| Compound | Symmetry | System | Functional | Remark | E_f [eV] |
|---|---|---|---|---|---|
| Nb₃Ta₅C₄ | Cm | point defect V_C⁰ (next to 3 Nb and 3 Ta), 36-atom cell, from the pure elements | DFT (r2SCAN) | - | 3.28 |
| FeB₂O₄ | C2/c | point defect V_O⁰ (4-fold site), 28-atom cell, from the pure elements | DFT (r2SCAN) | not the ground state | 6.07 |
| SnGeSSe₃ | C2/m | point defect Se_Sn⁰, 24-atom cell, from the pure elements | HSE06+D3(BJ) | doubtful: it includes the strain energy of another functional's geometry | 2.45 |
| V₆SiC₃ | P2₁/m | neutral vanadium-on-Si antisite defect, 40-atom cell, from the pure elements | PET-MAD-S 1.6 (machine-learned potential) | - | 2.24 |
| Mg5Sc3 | I4/mmm | neutral Sc vacancy (14-fold site), 32-atom cell, Mg-rich | DFT (r2SCAN) | - | 1.21 |
| Sn₃Ge₅Se₃Te₅ | Pm | point defect V_Te⁰ (site 5 of 5), 32-atom cell, from the pure elements | DFT (PBEsol) | - | 1.37 |
| inverse spinel dicobalt titanate | Imma | point defect Ti_Co⁰ (4-fold site), 28-atom cell, from the pure elements | DFT (r2SCAN) | not the ground state; doubtful | -3.93 |
| SnGe₅Se₃Te₃ | Cm | point defect V_Ge⁰ (site 1 of 5), 36-atom cell, from the pure elements | rSCAN | doubtful: it includes the strain energy of another functional's geometry | 0.53 |
| Pd₃WTi₂Ge₃ | Amm2 | point defect V_Ge⁰ (next to 6 Pd, 2 Ti and 1 W), 36-atom cell, from the pure elements | AM05 | doubtful: it includes the strain energy of another functional's geometry | 1.76 |
| Hg₃Cd₃SeTe₅ | P3m1 | point defect V_Cd⁰ (site 2 of 3), 36-atom cell, from the pure elements | MACE-MPA-0 (machine-learned potential) | - | 1.86 |
| Ga₂CaBaSi₂ | P6₃/mmc | point defect V_Ba⁰, 36-atom cell, from the pure elements | hybrid DFT (HSE06) | doubtful: it includes the strain energy of another functional's geometry | 2.42 |
| TaBa₅N₄F₂ | Amm2 | point defect V_Ba⁰ (4-fold site), 36-atom cell, from the pure elements | hybrid DFT (HSE06) | doubtful: it includes the strain energy of another functional's geometry | 0.52 |